Formula, Space group, Case, Functional, Remark, Result
Rh, Fm-3m, "unsupported 0.22-nm-thick nanosheet with (111) faces, made, 1 ML, T = 300 K, I ∥ [1-21]", RPBE on rescaled r²SCAN geometries, not checked against measurements, conductance per unit width in the ballistic limit (Fermi energy shifted by -0.2 eV) 9.09 G₀/nm; conductance per unit width in the ballistic limit (Fermi energy shifted by -0.1 eV) 9.17 G₀/nm; conductance per unit width in the ballistic limit (Fermi energy shifted by +0.1 eV) 9.33 G₀/nm; conductance per unit width in the ballistic limit (Fermi energy shifted by +0.2 eV) 8.53 G₀/nm
OSG (SiCOH) with two methyl groups per three Si atoms (modeled as Si27C18O45H54), -, "reaction Si-O + H2S → Si-SH + H-O of one molecule with one Si-O bond, lowest value found among bonds of this type", rev-vdW-DF2 on r²SCAN+rVV10 geometries, the same calculation in r2SCAN+rVV10 missed its lab check on reaction energies; the glass is a bond-switching model, overall reaction energy from the free gas molecule and guest-free glass to the product (negative if downhill) 0.15 eV
amorphous HfO2 with 6.7 OH per nm², -, "reaction [C5H13O2Si]* + Ru(tmm)(CO)3 → [C5H13O2Si]Ru(tmm)(CO)2* + CO (Ru(tmm)(CO)3 = tricarbonyl(trimethylenemethane)ruthenium) at a full inhibitor layer of trimethoxy(propyl)silane (bound by Si(nPr)(OMe)3 + H* → SiC5H13O2* + CH4O; 2.5 per nm²), 1.19 nm² cell, gas at 10 Pa", transition-state theory on ωB97M-V//r²SCAN+rVV10, not checked against measurements; one patch of a glass that a learned potential made; with estimated vibrations, "Arrhenius activation energy E_a with the adsorbed state as initial state, T = 250 °C 1.65 eV; base-10 logarithm of the unimolecular rate constant from the adsorbed state in s⁻¹ at 250 °C -2.7; log10 of the rate constant of the reverse reaction in s⁻¹ at 250 °C 10.0; log10 of the probability of reaction per gas-surface collision at 250 °C -15.7"
reaction YCl3(OH2)(g) + e⁻ → YCl2(OH2)⁺(g) + Cl⁻(g) + e⁻, -, -, PBE0-D3(BJ)//ωB97X-D3(BJ), not checked against measurements, thermodynamic threshold energy at 0 K 7.68 eV
bcc W(100) with one adsorbed Cl atom per cell, -, 161 Å² surface cell, PBEsol + Boltzmann transport, the same calculation in r2SCAN missed its lab check; the bare face reconstructs in this cell, "diffuse scattering fraction 1 - p (0 for specular scattering) 0.569; surface-scattering contribution to the resistivity–thickness product per surface, thick-film limit 9.85 μΩ cm nm; diffuse scattering cross-section per defect, σ_diff 14.6 Å²; Δ(ρd) at 1 defect/nm², relative to the clean surface 2.52 μΩ cm nm"
low-density amorphous structure of InGaZnO4 at 5.53 grams per cubic centimetre, -, "O atom (bonded to 2 Ga and 1 Zn; 2.92 Å from the defect) at interstitial H (charge -1; as a hydroxyl; nearest metals Zn at 2.6 Å, In at 2.8 Å, Ga at 2.9 Å, Ga at 2.9 Å and In at 3.1 Å)", r²SCAN, "such values missed their lab check; a learned potential made the glass; it may ionize in a larger cell; metals trap two of the electrons, and in HSE06 such forms are almost never as stable as charge +1", ¹⁷O quadrupole coupling constant (C_Q) -5.21 MHz; EFG asymmetry parameter η 0.38
splitting of surface-bound SiHOH into surface-bound SiOH and one hydrogen adatom on the molybdenum/silicon-terminated (110) face of tetragonal MoSi2, -, -, harmonic transition-state theory on rev-vdW-DF2, this method missed its lab check on barriers, "log10 of the forward rate constant in s⁻¹ at 200 °C 6.5; log10 of the forward rate constant in s⁻¹ at 300 °C 7.7; log10 of the forward rate constant in s⁻¹ at 400 °C 8.6; common logarithm of the rate constant of the back reaction in s⁻¹ per site, at 300 °C and unit coverages 7.9"
diamond-cubic Ge, -, "Ga–vacancy defect pair (Ga_Ge–V_Ge), M_tot = 0 μ_B at q = -1, M_tot = 1 μ_B at q = -2", HSE06, the spin is unsure; depends on the cell's size; such values missed their lab check, "Franck–Condon relaxation energy in charge state -1 after a vertical transition from charge state -2 0.03 eV; Huang–Rhys S of the final charge state -1 after a vertical transition at the geometry of charge state -2 4.3; effective phonon energy at charge -1, -1/-2 configuration coordinate 7 meV; Franck–Condon relaxation energy in charge state -2 after a vertical transition from charge state -1 0.05 eV; Huang–Rhys S of the final charge state -2 after a vertical transition at the geometry of charge state -1 6.9; effective phonon energy at charge -2, -1/-2 configuration coordinate 8 meV"
the reaction CH3C(CH3)NCH* → CH3C(CH3)NC* + H* on Ni/Si-terminated NiSi(111), -, -, optB88-vdW//rev-vdW-DF2, not checked against measurements, "energy change of the surface reaction, each species adsorbed on its own 0.12 eV"
MoOCl4 on Si-terminated Mo3Si(110), -, -, rev-vdW-DF2, -, ΔZPE_ads 0.01 eV; Bader charge on the adsorbate (net) -2.22 e; adsorption-induced work function change at a coverage of one adsorbate per 1.35 nm² 0.89 eV; ω_max of the adsorbate (harmonic) 570 cm^-1
Si in place of one Ru atom 4.2 Å below the Ru/Si-terminated CsCl-type RuSi(110) surface, -, -, RPBE on rescaled rev-vdW-DF2 geometries, the same calculation in rev-vdW-DF2 missed its lab check on pure metals, substitutional energy of Si at the Ru site (μ_Si and μ_Ru from the pure solids) 3.34 eV
acid dissociation C9H8NO⁺ ⇌ C9H7NO + H⁺ in water, -, "ligand, in any protonation state: 8-hydroxyquinolinate", ωB97M-V/SMD//B3LYP-D4 with 12 explicit outer waters plus a DLPNO-CCSD(T) correction found without them, the method's mean absolute error on like measurements is 1.0 log units, "dissociation constant (pKa, 25 °C) 5.5"